Calculated properties

With optB86b-vdW, we obtain for a 4-monolayer WS₂ film stacked AbA, CaC, BcB, CbC from bottom to top (sites lettered from the bottom, anions in capitals) (remark: not checked against measurements; this method probably binds layers somewhat too strongly) an Eb per interface of 25.16 meV/Å^2.

With rev-vdW-DF2, we obtain for a 5-layer stack of H-MoTe2 in AbA BcB AbA BcB CaC stacking (sites lettered from the bottom, anions in capitals) (remark: not checked against measurements; sensitive to the choice of valence shells) an Eb per interface of 22.83 meV/Å^2.

With optB86b-vdW, we obtain for an antiparallel-stacked CdI₂ bilayer (interlayer sliding, AbC AcB → AbC BaC) (sites lettered from the bottom, anions in capitals) (remark: not checked against measurements; sensitive to the choice of valence shells) an interlayer binding energy per unit area of 15.69 meV/Å^2, an energy barrier for interlayer sliding of 17.71 meV per unit cell, a barrier height per unit area along the sliding path of 1.143 meV/Å^2 and a maximum interlayer shear stress of 234 MPa.

With LDA, we obtain for an AbA–BcB–AbA–CaC–AbA–BcB-stacked 6-layer MoS₂ slab (sites lettered from the bottom, anions in capitals) (remark: not checked against measurements; the LDA lacks long-range dispersion) an Eb per interface of 12.56 meV/Å^2.

Calculations on a bilayer of GaSe-type Ga2SeTe (Te-Ga-Ga-Se from the bottom) on ZrSe2 sliding from AbC AccA to AbC BaaB stacking (sites lettered from the bottom, anions in capitals, strained to a common lattice) with LDA (remark: not checked against measurements; rough, as the gap is nearly or fully closed; the LDA lacks long-range dispersion) yield an interlayer binding energy (in AbC AccA stacking) of 13.64 meV/Å².

With LDA, we obtain for a 6-layer stack of BN in Ab Bc Ca Ab Ca Ab stacking (sites lettered from the bottom, anions in capitals) (remark: not checked against measurements; the LDA lacks long-range dispersion) an Eb per interface of 10.28 meV/Å^2.

With r2SCAN+rVV10, we obtain for monolayer GaSe-type AlTe on a polar α-In₂Se₃-type In₂S₃ monolayer (1×1 on 1×1 cells, the polar layer strained to fit, the polar layer's dipole away from GaSe-type AlTe, which lies on its sixfold side) (remark: not checked against measurements; rough, as the gap is nearly or fully closed) an interlayer binding energy per unit area of 17.01 meV/Å^2, a van der Waals gap (distance between facing atomic planes) of 3.110 angstrom, a change in electrostatic potential from the vacuum below to the vacuum above of -0.822 V and an electron transfer from the polar layer to GaSe-type AlTe of -15.22 ×10¹² cm⁻².

Calculations on 4 layers of GaS stacked AbbA BccB CbbC BccB (anion sites in capitals) (sites lettered from the bottom, anions in capitals) with r2SCAN+rVV10 (remark: not checked against measurements) yield an Eb per interface of 15.60 meV/Å^2, an electrostatic potential of the top vacuum region relative to the bottom one of -10.7 mV and a vertical electric polarisation P_2D (upwards taken as positive) of -0.095 pC/m.

With optB86b-vdW, we obtain for a bilayer of H-MoSeTe (Se-Mo-Te from the bottom) sliding from AbA BaB to AbA CbC stacking (sites lettered from the bottom, anions in capitals) (remark: not checked against measurements; sensitive to the choice of valence shells) an interlayer Eb (AbA BaB) of 26.06 meV/Å^2, an activation barrier Ea for lateral sliding from the AbA BaB stacking order of 34.65 meV per unit cell, a sliding barrier per unit area Eb/A from AbA BaB stacking of 3.450 meV/Å^2, an energy barrier for sliding out of the AbA CbC configuration of 4.04 meV per unit cell and a peak interlayer shear stress on sliding from AbA BaB stacking of 681 MPa.

Calculations on the PtSSe/PtS₂ heterobilayer (PtSSe on top, ordered S-Pt-Se from the bottom) under interlayer sliding from AbC AbC to AbC BcA stacking (sites lettered from the bottom, anions in capitals, strained to a common lattice) with optB86b-vdW (remark: not checked against measurements; sensitive to the choice of valence shells) yield an interlayer binding energy per unit area in AbC AbC stacking of 26.91 meV/Å^2, a sliding energy barrier from AbC AbC stacking of 67.92 meV per unit cell, an interlayer sliding barrier per area (AbC AbC start) of 6.113 meV/Å^2, an Eb for sliding from AbC BcA stacking of 6.48 meV per unit cell and a peak interlayer shear stress out of AbC AbC stacking of 1397 MPa.

With optB86b-vdW, we obtain for PtSSe over ZrS₂ (S, Pt and Se planes from the bottom up) under AbC AcB-to-AbC BaC sliding (sites lettered from the bottom, anions in capitals, strained to a common lattice) (remark: not checked against measurements; sensitive to the choice of valence shells) a layer–layer binding energy per unit area, AbC AcB stacked of 22.10 meV/Å^2, an energy barrier for layer sliding, leaving AbC AcB stacking of 19.97 meV per unit cell, a sliding barrier per unit area out of AbC AcB stacking of 1.741 meV/Å^2, an energy barrier for layer sliding, leaving AbC BaC stacking of 11.89 meV per unit cell and an interlayer shear strength τs out of AbC AcB stacking of 378 MPa.

Calculations on 5-layer WSe₂ (AbA/BaB/CbC/BaB/AbA stacking) (sites lettered from the bottom, anions in capitals) with optB86b-vdW (remark: not checked against measurements; sensitive to the choice of valence shells) yield an Eb per interface of 25.13 meV/Å^2.

Calculations on a bilayer of MoSiGeN4 (N-Si-N-Mo-N-Ge-N from the bottom) on WSi2N4 sliding from AbBcBbA BaAcAaB to AbBcBbA CbBaBbC stacking (sites lettered from the bottom, anions in capitals, strained to a common lattice) with LDA (remark: not checked against measurements; the LDA lacks long-range dispersion) yield an interlayer binding energy (in AbBcBbA BaAcAaB stacking) of 12.93 meV/Å².

Calculations on monolayer H-MoTe2 on a polar monolayer of CuInP2S6 (√3×√3 on 1×1 cells, rotated by 30°, the polar layer strained to fit, the polar layer's dipole towards H-MoTe2, which lies on its side with the Cu) with optB86b-vdW (remark: not checked against measurements; sensitive to the choice of valence shells) yield an interlayer binding energy per unit area of 23.97 meV/Å^2 and a van der Waals gap (distance between facing atomic planes) of 3.290 angstrom.

Calculations on a WSSe homobilayer with atomic sequence S-W-Se-Se-W-S from the bottom, on the sliding pathway from AbA BcB to AbA CaC (at -4% biaxial strain, sites lettered from the bottom, anions in capitals) with rev-vdW-DF2 (remark: not checked against measurements; sensitive to the choice of valence shells) yield an interlayer binding energy per unit area of 23.21 meV/Å^2, an energy barrier for interlayer sliding of 11.96 meV per unit cell, a barrier height per unit area along the sliding path of 1.433 meV/Å^2 and a maximum interlayer shear stress of 403 MPa.